Relaxed structures from a DFT study of an adlayer of CH on Al/Cu-terminated θ-CuAl2(101)

They can include metastable forms and reference structures, such as a clean host or a free molecule. Learned potentials proposed many of the starting structures, and made any amorphous part.

A slab (Al48CCu24H), relaxed in rev-vdW-DF2 with the first 30 atoms held:
74
Lattice="12.0884 0 0 -3.0221 11.6434 0 0 0 22.5" pbc="T T F"
Al 3.979 2.763 6
Al 10.023 2.763 6
Al 0.957 6.644 6
Al 7.001 6.644 6
Al -2.065 10.525 6
Al 3.979 10.525 6
Cu 0 1.254 6.348
Cu 6.044 1.254 6.348
Cu 3.022 5.135 6.348
Cu 9.066 5.135 6.348
Cu 0 9.016 6.348
Cu 6.044 9.016 6.348
Al 0.957 3.626 6.696
Al 7.001 3.626 6.696
Al 3.979 7.507 6.696
Al 10.023 7.507 6.696
Al 0.957 11.388 6.696
Al 7.001 11.388 6.696
Al 2.065 1.235 7.896
Al 8.11 1.235 7.896
Al -0.957 5.116 7.896
Al 5.088 5.116 7.896
Al 2.065 8.997 7.896
Al 8.11 8.997 7.896
Cu 3.022 3.607 8.244
Cu 9.066 3.607 8.244
Cu 0 7.488 8.244
Cu 6.044 7.488 8.244
Cu 3.022 11.369 8.244
Cu 9.066 11.369 8.244
Al 5.062 2.057 8.572
Al 11.103 2.085 8.596
Al 2.049 5.957 8.591
Al 8.1 5.973 8.592
Al -0.987 9.845 8.577
Al 5.09 9.864 8.586
Al 3.973 7.477 9.727
Al 0.956 11.298 9.731
Al 0.964 3.551 9.765
Al 6.996 3.582 9.756
Al 10.055 7.446 9.768
Al 7.01 11.352 9.76
Cu 2.994 1.999 10.139
Cu 6.034 5.938 10.134
Cu 3.02 9.814 10.125
Cu 9.049 9.802 10.148
Cu 9.022 2.065 10.171
Cu 0.023 5.914 10.175
Al 4.041 4.27 10.406
Al 7.072 0.441 10.479
Al 0.938 0.482 10.488
Al 10.012 4.377 10.527
Al 0.987 8.263 10.507
Al 7.002 8.276 10.497
Al 5.049 1.825 11.616
Al 11.065 1.989 11.636
Al -1.004 9.743 11.638
Al 8.01 5.872 11.678
Al 5.042 9.724 11.704
Al 2.061 5.906 11.824
Cu 3.011 0.407 12.032
Cu 9.078 0.415 12.044
Cu 0.035 4.309 12.036
Cu 9.082 8.174 12.022
Cu 3.018 8.26 12.028
Cu 5.948 4.274 12.053
Al 1.574 2.425 12.345
Al 7.636 2.493 12.341
C 3.814 4.887 12.308
Al 4.791 6.637 12.298
Al 1.666 10.314 12.335
Al 7.706 10.272 12.331
Al -1.402 6.365 12.374
H 3.501 4.225 13.132

A slab (Al48CCu24H), relaxed in rev-vdW-DF2 with the first 30 atoms held:
74
Lattice="12.0884 0 0 -3.0221 11.6434 0 0 0 22.5" pbc="T T F"
Al 3.979 2.763 6
Al 10.023 2.763 6
Al 0.957 6.644 6
Al 7.001 6.644 6
Al -2.065 10.525 6
Al 3.979 10.525 6
Cu 0 1.254 6.348
Cu 6.044 1.254 6.348
Cu 3.022 5.135 6.348
Cu 9.066 5.135 6.348
Cu 0 9.016 6.348
Cu 6.044 9.016 6.348
Al 0.957 3.626 6.696
Al 7.001 3.626 6.696
Al 3.979 7.507 6.696
Al 10.023 7.507 6.696
Al 0.957 11.388 6.696
Al 7.001 11.388 6.696
Al 2.065 1.235 7.896
Al 8.11 1.235 7.896
Al -0.957 5.116 7.896
Al 5.088 5.116 7.896
Al 2.065 8.997 7.896
Al 8.11 8.997 7.896
Cu 3.022 3.607 8.244
Cu 9.066 3.607 8.244
Cu 0 7.488 8.244
Cu 6.044 7.488 8.244
Cu 3.022 11.369 8.244
Cu 9.066 11.369 8.244
Al 5.093 2.096 8.623
Al 11.107 2.085 8.597
Al 2.059 5.959 8.591
Al 8.094 5.978 8.557
Al -0.973 9.852 8.577
Al 5.07 9.853 8.573
Al 3.984 7.471 9.73
Al 10.031 7.456 9.746
Al 0.958 11.335 9.735
Al 7.014 11.325 9.742
Al 0.98 3.55 9.757
Al 7.033 3.591 9.79
Cu -0.005 5.926 10.147
Cu 6.031 5.929 10.148
Cu 3.005 9.807 10.136
Cu 9.06 9.811 10.131
Cu 3.065 2.063 10.198
Cu 9.042 2.052 10.187
Al 0.957 0.506 10.505
Al 6.972 0.496 10.461
Al 3.99 4.41 10.469
Al 10.045 4.364 10.523
Al 0.954 8.281 10.503
Al 7.008 8.283 10.483
Al 8.119 5.955 11.542
Al 11.089 2.001 11.678
Al 2.049 5.901 11.651
Al -1.017 9.75 11.67
Al 5.042 9.748 11.652
Al 4.978 1.819 11.908
Cu 2.966 0.385 12.044
Cu 9.143 0.361 12.004
Cu 0.044 4.318 12.025
Cu 3.016 8.22 12.025
Cu 9.1 8.203 12.024
Cu 6.076 4.458 12.079
Al -1.327 6.432 12.343
Al 4.73 6.53 12.317
Al 1.682 10.333 12.326
Al 7.749 2.312 12.408
Al 1.668 2.52 12.353
Al 7.747 10.263 12.354
C 6.056 2.858 13.183
H 5.834 2.946 14.253

A slab (Al48C3Cu24H3), relaxed in rev-vdW-DF2 with the first 30 atoms held:
78
Lattice="12.0884 0 0 -3.0221 11.6434 0 0 0 22.5" pbc="T T F"
Al 3.979 2.763 6
Al 10.023 2.763 6
Al 0.957 6.644 6
Al 7.001 6.644 6
Al -2.065 10.525 6
Al 3.979 10.525 6
Cu 0 1.254 6.348
Cu 6.044 1.254 6.348
Cu 3.022 5.135 6.348
Cu 9.066 5.135 6.348
Cu 0 9.016 6.348
Cu 6.044 9.016 6.348
Al 0.957 3.626 6.696
Al 7.001 3.626 6.696
Al 3.979 7.507 6.696
Al 10.023 7.507 6.696
Al 0.957 11.388 6.696
Al 7.001 11.388 6.696
Al 2.065 1.235 7.896
Al 8.11 1.235 7.896
Al -0.957 5.116 7.896
Al 5.088 5.116 7.896
Al 2.065 8.997 7.896
Al 8.11 8.997 7.896
Cu 3.022 3.607 8.244
Cu 9.066 3.607 8.244
Cu 0 7.488 8.244
Cu 6.044 7.488 8.244
Cu 3.022 11.369 8.244
Cu 9.066 11.369 8.244
Al 5.051 2.072 8.607
Al 11.121 2.068 8.596
Al 2.056 5.959 8.557
Al 8.071 5.971 8.576
Al 5.032 9.827 8.572
Al -0.951 9.854 8.586
Al 0.93 3.567 9.697
Al 6.999 3.574 9.737
Al 10.034 7.428 9.733
Al 6.968 11.294 9.655
Al 3.973 7.466 9.757
Al 0.964 11.35 9.77
Cu 2.964 1.998 10.148
Cu 9.084 2.05 10.11
Cu -0.014 5.912 10.125
Cu 9.096 9.758 10.092
Cu 5.99 5.93 10.157
Cu 3.034 9.862 10.18
Al 9.992 4.447 10.422
Al 1.043 8.183 10.411
Al 7.054 0.544 10.509
Al 4.056 4.258 10.519
Al 7.013 8.249 10.503
Al 0.718 0.443 10.881
Al 2.072 5.762 11.558
Al 8.04 5.879 11.635
Al 5.059 9.773 11.686
Al -0.937 9.742 11.803
Al 5.091 2.013 11.925
Cu 9.173 0.432 12.018
Al 10.807 2.382 11.994
Cu 6.089 4.309 12.034
Cu 0.02 4.391 12.039
Cu 2.974 8.141 12.039
Cu 9.111 8.184 12.009
Cu 2.869 0.552 12.118
Al 7.874 2.669 12.313
Al 1.931 2.926 12.269
Al -1.438 6.337 12.339
C 0.819 8.793 12.322
Al 7.832 10.263 12.278
C 11.406 0.561 12.42
Al 4.675 6.384 12.354
Al 1.87 10.486 12.377
H 0.518 8.117 13.141
C 4.614 0.569 13.17
H 11.836 0.661 13.439
H 4.61 0.766 14.252

A slab (Al48C3Cu24H3), relaxed in rev-vdW-DF2 with the first 30 atoms held:
78
Lattice="12.0884 0 0 -3.0221 11.6434 0 0 0 22.5" pbc="T T F"
Al 3.979 2.763 6
Al 10.023 2.763 6
Al 0.957 6.644 6
Al 7.001 6.644 6
Al -2.065 10.525 6
Al 3.979 10.525 6
Cu 0 1.254 6.348
Cu 6.044 1.254 6.348
Cu 3.022 5.135 6.348
Cu 9.066 5.135 6.348
Cu 0 9.016 6.348
Cu 6.044 9.016 6.348
Al 0.957 3.626 6.696
Al 7.001 3.626 6.696
Al 3.979 7.507 6.696
Al 10.023 7.507 6.696
Al 0.957 11.388 6.696
Al 7.001 11.388 6.696
Al 2.065 1.235 7.896
Al 8.11 1.235 7.896
Al -0.957 5.116 7.896
Al 5.088 5.116 7.896
Al 2.065 8.997 7.896
Al 8.11 8.997 7.896
Cu 3.022 3.607 8.244
Cu 9.066 3.607 8.244
Cu 0 7.488 8.244
Cu 6.044 7.488 8.244
Cu 3.022 11.369 8.244
Cu 9.066 11.369 8.244
Al -0.997 9.845 8.543
Al 5.07 2.08 8.598
Al 11.093 2.101 8.573
Al 2.023 5.948 8.575
Al 8.096 5.965 8.607
Al 5.054 9.836 8.613
Al 0.885 11.354 9.638
Al 0.943 3.58 9.707
Al 6.98 3.56 9.731
Al 4.019 7.389 9.698
Al 9.996 7.493 9.72
Al 7.003 11.357 9.719
Cu 8.986 2.007 10.101
Cu 3.006 2.094 10.12
Cu 2.972 9.752 10.116
Cu -0.065 5.93 10.158
Cu 6.117 5.948 10.212
Cu 9.089 9.842 10.152
Al 4.048 4.421 10.423
Al 6.99 8.32 10.443
Al 0.985 0.571 10.487
Al 9.998 4.395 10.467
Al 1.024 8.142 10.578
Al 6.678 0.446 10.979
Al 2.073 5.764 11.638
Al 5.079 9.79 11.638
Al 11.055 2.016 11.659
Cu 8.998 0.497 12.009
Cu 3.018 0.553 12.043
Cu -0.005 4.342 11.993
Al 8.144 5.745 11.958
Cu 3.207 8.119 11.951
Al 4.713 2.368 12.075
Cu 6.107 4.31 12.069
Cu 8.897 8.373 12.078
Al -1.307 10.077 12.065
Al 1.605 10.273 12.098
Al 1.691 2.655 12.333
Al 8.075 2.871 12.304
Al -0.97 6.944 12.27
Al 7.779 10.554 12.337
Al 4.771 6.361 12.378
C 0.153 8.757 12.377
C 5.228 0.502 12.511
C 9.36 6.766 13.117
H 0.5 8.498 13.402
H 5.67 0.581 13.525
H 9.184 6.822 14.201

A slab (Al48C3Cu24H3), relaxed in rev-vdW-DF2 with the first 30 atoms held:
78
Lattice="12.0884 0 0 -3.0221 11.6434 0 0 0 22.5" pbc="T T F"
Al 3.979 2.763 6
Al 10.023 2.763 6
Al 0.957 6.644 6
Al 7.001 6.644 6
Al -2.065 10.525 6
Al 3.979 10.525 6
Cu 0 1.254 6.348
Cu 6.044 1.254 6.348
Cu 3.022 5.135 6.348
Cu 9.066 5.135 6.348
Cu 0 9.016 6.348
Cu 6.044 9.016 6.348
Al 0.957 3.626 6.696
Al 7.001 3.626 6.696
Al 3.979 7.507 6.696
Al 10.023 7.507 6.696
Al 0.957 11.388 6.696
Al 7.001 11.388 6.696
Al 2.065 1.235 7.896
Al 8.11 1.235 7.896
Al -0.957 5.116 7.896
Al 5.088 5.116 7.896
Al 2.065 8.997 7.896
Al 8.11 8.997 7.896
Cu 3.022 3.607 8.244
Cu 9.066 3.607 8.244
Cu 0 7.488 8.244
Cu 6.044 7.488 8.244
Cu 3.022 11.369 8.244
Cu 9.066 11.369 8.244
Al 8.081 5.957 8.549
Al 5.079 2.099 8.618
Al 11.077 2.071 8.617
Al 2.062 5.97 8.561
Al -0.951 9.84 8.574
Al 5.043 9.834 8.556
Al 10.005 7.41 9.645
Al 6.965 11.289 9.644
Al 0.93 3.522 9.742
Al 6.975 3.594 9.749
Al 3.986 7.435 9.732
Al 0.949 11.326 9.683
Cu 2.98 2.038 10.115
Cu 0.043 5.883 10.069
Cu 6.106 6.013 10.149
Cu 3.021 9.765 10.107
Cu 9.127 9.829 10.081
Cu 8.979 2.03 10.156
Al 4.03 4.53 10.414
Al 10.069 4.451 10.424
Al 7.148 8.297 10.491
Al 6.96 0.474 10.828
Al 0.662 0.69 10.801
Al 0.854 8.185 10.797
Al -0.953 10.163 11.584
Al 2.116 5.905 11.657
Al 8.222 6.001 11.686
Al 5.169 9.713 11.659
Al 4.988 2.459 11.801
Cu 9.251 0.421 12.004
Cu 0.143 4.391 12.039
Cu 3.084 8.232 12.034
Cu 9.33 8.266 12.008
Cu 3.267 0.594 12.064
Al 10.794 2.482 12.146
Cu 6.164 4.532 12.058
Al 2.162 3.055 12.291
Al 8.166 3.196 12.301
Al -1.102 6.45 12.312
C -0.567 8.386 12.317
Al 7.926 10.296 12.282
Al 2.006 10.451 12.311
C 11.411 0.634 12.404
C 5.611 0.705 12.391
Al 4.862 6.622 12.353
H -0.167 8.6 13.329
H 11.88 0.693 13.41
H 6.064 0.898 13.384

A slab (Al48C3Cu24H3), relaxed in rev-vdW-DF2 with the first 30 atoms held:
78
Lattice="12.0884 0 0 -3.0221 11.6434 0 0 0 22.5" pbc="T T F"
Al 3.979 2.763 6
Al 10.023 2.763 6
Al 0.957 6.644 6
Al 7.001 6.644 6
Al -2.065 10.525 6
Al 3.979 10.525 6
Cu 0 1.254 6.348
Cu 6.044 1.254 6.348
Cu 3.022 5.135 6.348
Cu 9.066 5.135 6.348
Cu 0 9.016 6.348
Cu 6.044 9.016 6.348
Al 0.957 3.626 6.696
Al 7.001 3.626 6.696
Al 3.979 7.507 6.696
Al 10.023 7.507 6.696
Al 0.957 11.388 6.696
Al 7.001 11.388 6.696
Al 2.065 1.235 7.896
Al 8.11 1.235 7.896
Al -0.957 5.116 7.896
Al 5.088 5.116 7.896
Al 2.065 8.997 7.896
Al 8.11 8.997 7.896
Cu 3.022 3.607 8.244
Cu 9.066 3.607 8.244
Cu 0 7.488 8.244
Cu 6.044 7.488 8.244
Cu 3.022 11.369 8.244
Cu 9.066 11.369 8.244
Al 5.035 2.046 8.553
Al 11.142 2.097 8.57
Al 2.001 5.946 8.567
Al 8.101 5.966 8.608
Al 5.071 9.836 8.582
Al -0.967 9.878 8.572
Al 6.973 3.505 9.598
Al 3.913 7.453 9.643
Al 10.026 7.473 9.744
Al 0.95 11.328 9.738
Al 6.991 11.289 9.743
Al 0.985 3.573 9.769
Cu 9.107 1.986 10.058
Cu 6.016 5.923 10.089
Cu 9.041 9.802 10.107
Cu 3.026 9.853 10.1
Cu 3.042 2.072 10.168
Cu -0.055 5.903 10.166
Al 7.082 0.545 10.408
Al 1.016 0.502 10.458
Al 1.025 8.287 10.515
Al 4.073 4.303 10.665
Al 9.882 4.299 10.771
Al 6.677 8.449 10.908
Al 5.19 1.946 11.629
Al 11.127 1.957 11.63
Al 8.029 6.233 11.551
Al -0.943 9.818 11.672
Cu 6.373 4.257 11.911
Al 1.828 6.075 11.945
Cu 3.074 0.48 12.032
Cu 9.183 0.455 12.041
Cu -0.024 4.305 12.017
Cu 3.073 8.351 12.02
Cu 9.1 8.351 12.048
Al 4.83 6.515 12.158
Al 4.678 10.244 12.164
Al 8.021 2.526 12.339
C 8.496 4.49 12.338
Al -1.028 6.852 12.341
Al 1.809 10.511 12.321
Al 8.148 10.712 12.339
Al 1.645 2.507 12.357
C 3.476 5.117 12.425
C 5.296 8.403 12.501
H 3.42 4.446 13.296
H 8.907 4.728 13.339
H 5.752 8.508 13.509

A slab (Al48C6Cu24H6), relaxed in rev-vdW-DF2 with the first 30 atoms held:
84
Lattice="12.0884 0 0 -3.0221 11.6434 0 0 0 22.5" pbc="T T F"
Al 3.979 2.763 6
Al 10.023 2.763 6
Al 0.957 6.644 6
Al 7.001 6.644 6
Al -2.065 10.525 6
Al 3.979 10.525 6
Cu 0 1.254 6.348
Cu 6.044 1.254 6.348
Cu 3.022 5.135 6.348
Cu 9.066 5.135 6.348
Cu 0 9.016 6.348
Cu 6.044 9.016 6.348
Al 0.957 3.626 6.696
Al 7.001 3.626 6.696
Al 3.979 7.507 6.696
Al 10.023 7.507 6.696
Al 0.957 11.388 6.696
Al 7.001 11.388 6.696
Al 2.065 1.235 7.896
Al 8.11 1.235 7.896
Al -0.957 5.116 7.896
Al 5.088 5.116 7.896
Al 2.065 8.997 7.896
Al 8.11 8.997 7.896
Cu 3.022 3.607 8.244
Cu 9.066 3.607 8.244
Cu 0 7.488 8.244
Cu 6.044 7.488 8.244
Cu 3.022 11.369 8.244
Cu 9.066 11.369 8.244
Al 5.04 2.072 8.591
Al 11.067 2.066 8.624
Al 8.06 5.929 8.608
Al 2.126 5.979 8.597
Al 5.023 9.839 8.588
Al -0.914 9.892 8.563
Al 10.024 7.46 9.586
Al 0.959 3.523 9.713
Al 6.957 11.295 9.681
Al 6.977 3.582 9.809
Al 4.041 7.484 9.839
Al 0.972 11.336 9.863
Cu 0.019 5.892 10.043
Cu 2.946 1.995 10.136
Cu 9.116 9.732 10.074
Cu 8.977 2.111 10.181
Cu 6.038 5.929 10.209
Cu 3.021 9.834 10.192
Al 6.861 0.596 10.398
Al 4.11 4.259 10.448
Al 7.02 8.265 10.398
Al 1.067 8.227 10.499
Al 0.788 0.477 10.72
Al 9.811 4.792 10.889
Al 10.984 2.411 11.625
Al 2.111 5.841 11.601
Al 4.88 2.023 12.035
Cu 0.17 4.405 11.966
Cu 8.966 8.167 12.008
Al -1.288 9.88 12.021
Cu 2.904 0.402 12.079
Cu 9.327 0.513 12.084
Al -0.848 6.809 12.12
Cu 3.192 8.216 12.087
Cu 6.093 4.167 12.153
C 11.495 0.628 12.299
C 0.138 8.535 12.343
Al 7.871 10.321 12.298
Al 7.597 2.242 12.402
Al 2.129 3.024 12.433
Al 4.596 6.329 12.434
Al 7.427 6.316 12.364
Al 1.505 10.202 12.405
C 9.413 6.115 12.481
Al 4.526 10.618 12.516
H -0.15 0.819 13.299
C 3.408 1.888 13.344
H 0.602 8.311 13.325
C 3.092 9.746 13.439
C 6.035 5.655 13.508
H 9.403 5.705 13.515
H 3.509 1.704 14.421
H 3.099 9.499 14.51
H 6.05 5.448 14.584

A slab (Al48C6Cu24H6), relaxed in rev-vdW-DF2 with the first 30 atoms held:
84
Lattice="12.0884 0 0 -3.0221 11.6434 0 0 0 22.5" pbc="T T F"
Al 3.979 2.763 6
Al 10.023 2.763 6
Al 0.957 6.644 6
Al 7.001 6.644 6
Al -2.065 10.525 6
Al 3.979 10.525 6
Cu 0 1.254 6.348
Cu 6.044 1.254 6.348
Cu 3.022 5.135 6.348
Cu 9.066 5.135 6.348
Cu 0 9.016 6.348
Cu 6.044 9.016 6.348
Al 0.957 3.626 6.696
Al 7.001 3.626 6.696
Al 3.979 7.507 6.696
Al 10.023 7.507 6.696
Al 0.957 11.388 6.696
Al 7.001 11.388 6.696
Al 2.065 1.235 7.896
Al 8.11 1.235 7.896
Al -0.957 5.116 7.896
Al 5.088 5.116 7.896
Al 2.065 8.997 7.896
Al 8.11 8.997 7.896
Cu 3.022 3.607 8.244
Cu 9.066 3.607 8.244
Cu 0 7.488 8.244
Cu 6.044 7.488 8.244
Cu 3.022 11.369 8.244
Cu 9.066 11.369 8.244
Al 5.027 2.108 8.573
Al 11.121 2.099 8.569
Al 2.057 5.944 8.565
Al 8.1 5.958 8.582
Al 5.041 9.816 8.585
Al -0.942 9.854 8.555
Al 0.965 3.547 9.739
Al 7.012 3.587 9.721
Al 4.015 7.389 9.732
Al 10.004 7.46 9.687
Al 0.907 11.352 9.748
Al 6.925 11.382 9.672
Cu 9.052 2.083 10.112
Cu 0 5.904 10.116
Cu 6.079 5.931 10.149
Cu 9.063 9.839 10.078
Cu 2.948 2.027 10.159
Cu 3.007 9.791 10.177
Al 6.664 0.691 10.435
Al 10.114 4.401 10.427
Al 7.095 8.17 10.399
Al 4.131 4.231 10.509
Al 1.081 8.108 10.516
Al 0.778 0.656 10.73
Al 2.1 5.753 11.603
Al -1.138 9.921 11.647
Al 5.105 9.726 11.702
Cu 8.672 0.468 11.877
Cu 0.064 4.337 11.996
Cu 6.155 4.431 12.022
Al 8.27 5.594 11.964
Cu 3.195 8.143 11.992
Cu 8.952 8.31 11.99
Cu 3.077 0.451 12.062
Al 10.699 2.312 12.171
Al 1.569 10.165 12.246
Al 7.75 10.693 12.172
Al -0.929 6.835 12.265
C 0.165 8.576 12.317
C 6.885 8.891 12.306
C 6.701 1.109 12.411
Al 5.019 2.302 12.444
Al 7.871 2.778 12.396
Al 2.095 3.04 12.446
Al 4.677 6.291 12.377
C 11.782 0.703 12.499
C 9.413 6.702 13.089
H 6.422 0.366 13.182
H 6.636 8.251 13.168
H 0.375 0.778 13.365
C 3.367 1.93 13.403
H 0.425 8.49 13.391
H 9.184 6.839 14.156
H 3.321 1.65 14.464

A slab (Al48C6Cu24H6), relaxed in rev-vdW-DF2 with the first 30 atoms held:
84
Lattice="12.0884 0 0 -3.0221 11.6434 0 0 0 22.5" pbc="T T F"
Al 3.979 2.763 6
Al 10.023 2.763 6
Al 0.957 6.644 6
Al 7.001 6.644 6
Al -2.065 10.525 6
Al 3.979 10.525 6
Cu 0 1.254 6.348
Cu 6.044 1.254 6.348
Cu 3.022 5.135 6.348
Cu 9.066 5.135 6.348
Cu 0 9.016 6.348
Cu 6.044 9.016 6.348
Al 0.957 3.626 6.696
Al 7.001 3.626 6.696
Al 3.979 7.507 6.696
Al 10.023 7.507 6.696
Al 0.957 11.388 6.696
Al 7.001 11.388 6.696
Al 2.065 1.235 7.896
Al 8.11 1.235 7.896
Al -0.957 5.116 7.896
Al 5.088 5.116 7.896
Al 2.065 8.997 7.896
Al 8.11 8.997 7.896
Cu 3.022 3.607 8.244
Cu 9.066 3.607 8.244
Cu 0 7.488 8.244
Cu 6.044 7.488 8.244
Cu 3.022 11.369 8.244
Cu 9.066 11.369 8.244
Al 5.041 2.051 8.54
Al 11.136 2.073 8.56
Al 1.965 5.912 8.553
Al 8.108 5.987 8.605
Al 5.037 9.824 8.629
Al -0.961 9.869 8.567
Al 7.001 3.499 9.567
Al 3.905 7.415 9.581
Al 0.914 3.586 9.747
Al 7.001 11.268 9.739
Al 0.918 11.392 9.703
Al 10.038 7.466 9.794
Cu 9.105 1.968 10.04
Cu 3.052 2.079 10.097
Cu 6.017 5.86 10.096
Cu 9.081 9.809 10.065
Cu -0.062 5.901 10.193
Cu 2.933 9.873 10.159
Al 1.022 0.556 10.44
Al 7.027 0.604 10.393
Al 1.061 8.122 10.641
Al 4.288 4.109 10.718
Al 9.924 4.309 10.688
Al 6.601 8.349 10.899
Al 11.16 1.959 11.609
Al 8.053 6.218 11.559
Cu 3.163 8.223 11.939
Cu 9.166 0.424 12.01
Cu 6.492 4.211 11.96
Cu 8.933 8.377 11.996
Al -1.337 10.137 12.05
Cu 2.906 0.74 12.101
Al 5.411 1.888 12.113
Cu -0.084 4.268 12.085
Al 4.728 6.363 12.103
Al 4.69 10.17 12.061
Al 2.105 3.144 12.203
Al 1.615 10.417 12.23
C 8.6 4.494 12.296
Al 8.188 2.536 12.421
Al 1.775 6.066 12.438
Al -0.985 7.207 12.446
C 0.196 8.934 12.373
Al 8.069 10.688 12.36
C 3.366 4.844 12.453
C 5.211 8.287 12.509
C 4.582 0.47 13.183
H 9.04 4.762 13.277
H 3.759 4.447 13.415
C 0.065 5.848 13.364
H 0.479 8.619 13.397
H 5.678 8.379 13.51
H 4.518 0.524 14.279
H -0.095 5.477 14.387

A slab (Al48C6Cu24H6), relaxed in rev-vdW-DF2 with the first 30 atoms held:
84
Lattice="12.0884 0 0 -3.0221 11.6434 0 0 0 22.5" pbc="T T F"
Al 3.979 2.763 6
Al 10.023 2.763 6
Al 0.957 6.644 6
Al 7.001 6.644 6
Al -2.065 10.525 6
Al 3.979 10.525 6
Cu 0 1.254 6.348
Cu 6.044 1.254 6.348
Cu 3.022 5.135 6.348
Cu 9.066 5.135 6.348
Cu 0 9.016 6.348
Cu 6.044 9.016 6.348
Al 0.957 3.626 6.696
Al 7.001 3.626 6.696
Al 3.979 7.507 6.696
Al 10.023 7.507 6.696
Al 0.957 11.388 6.696
Al 7.001 11.388 6.696
Al 2.065 1.235 7.896
Al 8.11 1.235 7.896
Al -0.957 5.116 7.896
Al 5.088 5.116 7.896
Al 2.065 8.997 7.896
Al 8.11 8.997 7.896
Cu 3.022 3.607 8.244
Cu 9.066 3.607 8.244
Cu 0 7.488 8.244
Cu 6.044 7.488 8.244
Cu 3.022 11.369 8.244
Cu 9.066 11.369 8.244
Al 5.041 2.087 8.565
Al 11.075 2.066 8.609
Al 2.078 5.945 8.588
Al 8.032 5.903 8.591
Al 5.034 9.831 8.566
Al -0.952 9.879 8.565
Al 9.99 7.477 9.543
Al 0.934 3.542 9.726
Al 4.016 7.425 9.743
Al 0.976 11.325 9.743
Al 6.963 11.332 9.655
Al 6.919 3.576 9.844
Cu 2.904 2 10.133
Cu 8.948 2.155 10.126
Cu 0.015 5.872 10.064
Cu 9.094 9.763 10.091
Cu 6.01 5.889 10.184
Cu 3.008 9.758 10.185
Al 7.095 0.421 10.446
Al 4.012 4.342 10.428
Al 6.947 8.183 10.423
Al 1.097 8.072 10.569
Al 0.769 0.578 10.844
Al 9.817 4.743 10.806
Al 5.04 1.776 11.572
Al 10.807 2.379 11.657
Al 2.086 5.748 11.912
Al 5.063 9.846 11.891
Al -1.212 9.896 11.853
Cu 3.018 0.41 12.019
Cu 9.145 0.51 11.972
Cu -0.017 4.357 11.997
Al -0.966 6.864 12.033
Cu 8.909 8.091 11.961
Cu 3.154 8.191 12.039
Al 7.932 10.464 12.143
Cu 5.826 4.008 12.248
Al 7.408 6.007 12.261
Al 1.569 10.223 12.315
C 11.445 0.696 12.439
Al 7.557 2.296 12.421
C 9.371 6.03 12.448
Al 4.66 6.397 12.433
C 0.107 8.52 12.378
C 6.82 8.848 12.362
Al 2.427 2.773 12.479
C 1.548 4.339 13.207
H 6.517 8.29 13.263
H -0.228 0.939 13.436
H 0.459 8.388 13.418
C 6.014 5.569 13.507
H 9.396 5.618 13.481
H 1.417 4.457 14.292
H 6.034 5.403 14.59

A slab (Al48C9Cu24H9), relaxed in rev-vdW-DF2 with the first 30 atoms held:
90
Lattice="12.0884 0 0 -3.0221 11.6434 0 0 0 22.5" pbc="T T F"
Al 3.979 2.763 6
Al 10.023 2.763 6
Al 0.957 6.644 6
Al 7.001 6.644 6
Al -2.065 10.525 6
Al 3.979 10.525 6
Cu 0 1.254 6.348
Cu 6.044 1.254 6.348
Cu 3.022 5.135 6.348
Cu 9.066 5.135 6.348
Cu 0 9.016 6.348
Cu 6.044 9.016 6.348
Al 0.957 3.626 6.696
Al 7.001 3.626 6.696
Al 3.979 7.507 6.696
Al 10.023 7.507 6.696
Al 0.957 11.388 6.696
Al 7.001 11.388 6.696
Al 2.065 1.235 7.896
Al 8.11 1.235 7.896
Al -0.957 5.116 7.896
Al 5.088 5.116 7.896
Al 2.065 8.997 7.896
Al 8.11 8.997 7.896
Cu 3.022 3.607 8.244
Cu 9.066 3.607 8.244
Cu 0 7.488 8.244
Cu 6.044 7.488 8.244
Cu 3.022 11.369 8.244
Cu 9.066 11.369 8.244
Al 5 2.042 8.591
Al 11.063 2.048 8.573
Al 2.094 5.965 8.574
Al 8.056 5.955 8.589
Al 5.015 9.807 8.553
Al -0.911 9.887 8.575
Al 10.036 7.46 9.562
Al 6.994 11.228 9.616
Al 0.969 3.487 9.71
Al 6.917 3.637 9.675
Al 3.994 7.462 9.753
Al 0.946 11.327 9.902
Cu 0.033 5.903 10.026
Cu 8.902 2.065 10.074
Cu 9.099 9.708 10.071
Cu 2.97 9.772 10.121
Cu 2.965 2.003 10.185
Cu 6.018 5.979 10.164
Al 3.964 4.315 10.497
Al 6.934 8.288 10.485
Al 7.164 0.244 10.634
Al 0.973 8.222 10.556
Al 0.779 0.547 10.748
Al 9.755 4.849 10.75
Al 10.803 2.293 11.519
Al -1.025 9.896 11.675
Cu -0.127 4.224 11.757
Al 2.031 5.995 11.762
Cu 9.309 0.435 11.919
Cu 9.24 8.054 11.939
Cu 6.043 4.278 11.967
Cu 3.108 8.218 12.004
Al 7.573 2.448 12.124
Cu 2.896 0.454 12.158
Al 8.057 10.342 12.18
C 6.188 0.977 12.329
Al 4.648 2.255 12.325
C -0.049 8.334 12.332
C 11.462 0.625 12.357
C 9.412 6.017 12.436
Al 7.44 6.34 12.357
Al 4.594 6.364 12.364
Al 5.113 9.913 12.425
Al 2.216 10.82 12.43
Al -0.679 6.483 12.501
C 6.856 8.774 12.473
Al 1.932 3.408 12.658
C 0.87 5.204 13.178
H 0.574 8.651 13.192
H 6.61 0.708 13.324
H -0.213 0.935 13.336
C 3.046 2.058 13.428
H 9.312 5.521 13.432
H 6.593 8.268 13.421
C 3.431 9.615 13.404
C 6.009 5.635 13.458
H 0.958 5.139 14.275
H 3.357 9.201 14.419
H 3.049 1.813 14.501
H 5.986 5.332 14.511
